Calculated properties

[Stillinger-Weber (force field)] tetragonal ordered HgSe0.5S0.5 (P-4m2, no. 115), -3.6% biaxial strain in the (100) plane: energy relative to the unstrained cell = 20.11 meV/atom, mean in-plane stress, positive in tension = -3.347 GPa
[Tersoff (force field)] GeSi2 (I-4m2), +1% biaxial strain in the (001) plane, other dimensions held: energy relative to the unstrained cell = 2.629 meV/atom, mean in-plane stress, positive in tension = 1.978 GPa
[PET-OMAD-S (machine-learned potential)] rhombohedral HfTiCN (R3m, no. 160), +3% uniaxial strain along [0001], other dimensions held: energy relative to the unstrained cell = 12.60 meV/atom, uniaxial stress, positive in tension = 12.40 GPa
[r2SCAN] tetragonal TiSn2Ba3O9 (P4/mmm, no. 123), -0.8% biaxial strain in the (100) plane: energy relative to the unstrained cell = 2.111 meV/atom, mean in-plane stress, positive in tension = -2.788 GPa
[PET-OMat-S (machine-learned potential)] tetragonal Ni2Pt2Co2FeMn (P4/mmm, no. 123), +1.2% biaxial strain in the (001) plane: energy relative to the unstrained cell = 1.483 meV/atom, mean in-plane stress, positive in tension = 1.498 GPa
[r2SCAN] monoclinic In6PAs4Sb (Pm, no. 6), +1% biaxial strain in the (001) plane: energy relative to the unstrained cell = 2.075 meV/atom, mean in-plane stress, positive in tension = 1.141 GPa
[bond-order (force field)] Cd2ZnTe3 (Imm2), -3% biaxial strain in the (010) plane: energy relative to the unstrained cell = 13.67 meV/atom, mean in-plane stress, positive in tension = -2.262 GPa
[PBE] trigonal Pb3Sn3Si2 (P3m1, no. 156), -1% uniaxial strain along [1-100]: energy relative to the unstrained cell = 0.639 meV/atom, uniaxial stress, positive in tension = -0.519 GPa
[PBE] triclinic CdZnBe10O12 (P1, no. 1), +2% biaxial strain in the (010) plane: energy relative to the unstrained cell = 6.379 meV/atom, mean in-plane stress, positive in tension = 6.361 GPa
[PET-MAD-S 1.6 (machine-learned potential)] Re2N3F3 (C2), +1.5% uniaxial strain along [001]: energy relative to the unstrained cell = 1.018 meV/atom, uniaxial stress, positive in tension = 1.686 GPa
[r2SCAN+rVV10] trigonal AlGaNP (P3m1, no. 156), -2% biaxial strain in the (10-10) plane: energy relative to the unstrained cell = 9.278 meV/atom, mean in-plane stress, positive in tension = -5.016 GPa
[PBE] orthorhombic Nb3Zr2CN4 (Immm, no. 71), -1% biaxial strain in the (001) plane: energy relative to the unstrained cell = 3.636 meV/atom, mean in-plane stress, positive in tension = -4.928 GPa
[MACE-MPA-0 (machine-learned potential)] trigonal YLaO3 (P-3m1, no. 164), +1% biaxial strain in the (10-10) plane, other dimensions held: energy relative to the unstrained cell = 2.313 meV/atom, mean in-plane stress, positive in tension = 2.386 GPa
[MEAM (force field)] MnFeNi (Cm), -1.5% uniaxial strain along [010]: energy relative to the unstrained cell = 1.495 meV/atom, uniaxial stress, positive in tension = -2.793 GPa
[MACE-MPA-0 (machine-learned potential)] orthorhombic NiFe3B2 (Fmm2, no. 42), -3% uniaxial strain along [001], other dimensions held: energy relative to the unstrained cell = 11.31 meV/atom, uniaxial stress, positive in tension = -13.87 GPa
[PET-OMat-S (machine-learned potential)] monoclinic GaInO3 (C2/m, no. 12), +0.8% biaxial strain in the (001) plane: energy relative to the unstrained cell = 1.315 meV/atom, mean in-plane stress, positive in tension = 1.987 GPa